Calculations on the (100) surface of Cd5STe4 (I-4m2) (6.8 Å film) with DFT (PBEsol) yield an IP of 5.22 eV.

With optB88-vdW, we obtain for the (1 0 0) facet of Ag2GeTe3 (Imm2) (8.9 Å thick film) an IP of 5.02 eV.

With HISS+SOC, we obtain for the (0 1 0) facet of GaSrP (Pnma) (9.1 Å thick film) an IP of 3.36 eV.

With r2SCAN+rVV10, we obtain for a 2D sheet of PbGeI4 (C2/m) (1-layer) an IP of 6.33 eV.

With DFT (PBEsol), we obtain for the (0001) surface of MgMn2F6 (R-3) (20.3 Å film) (remark: doubtful: the cell's symmetry or starting geometry may have kept it from a lower structure) an IP of 6.26 eV.

Calculations on the (0 1 0) facet of Zn2Cd3S3Te2 (Cm) (6.3 Å thick film) with vdW-DF2 yield an IP of 5.90 eV.

Calculations on the (1 0 0) facet of BiKO2 (C2/c) (6.4 Å thick film) with r2SCAN meta-GGA yield an IP of 5.25 eV.

Calculations on the (0 0 1) facet of CuBaBSe3 (C2/m) (21.2 Å thick film) with r2SCAN+D4+SOC yield an IP of 4.46 eV.

Calculations on the (11-20) surface of NaGeBiTe3 (P3m1) (6.5 Å film) with DFT (PBEsol) yield an IP of 4.62 eV.

With vdW-DF2, we obtain for the (100) surface of Ca4PbTe5 (I4/mmm) (9.0 Å film) an IP of 4.86 eV.

With r2SCAN meta-GGA, we obtain for the (11-20) facet of RhKF6 (R-3m) (7.5 Å thick film) an IP of 8.27 eV.

With HSEsol, we obtain for the (11-20) surface of SrIn2P2 (R-3m) (4.1 Å film) an IP of 4.13 eV.

With HISS, we obtain for the (1 0 0) facet of RuCs4O4 (I4/m) (17.0 Å thick film) (remark: not the ground state) an IP of 3.03 eV.

With HSE06 hybrid DFT, we obtain for the (0 1 0) facet of Mn3NaO6 (C2/m) (4.2 Å thick film) an IP of 6.55 eV.

Calculations on the (1 0 0) facet of CrBaS2 (P4/nmm) (4.5 Å thick film) with HSE06 hybrid DFT yield an IP of 3.77 eV.

Calculations on a neutral Te vacancy (site 1 of 3) in a sheet of WMoSeTe3 (36-atom cell) with HSE06 hybrid DFT (remark: doubtful) yield an IP of 5.44 eV.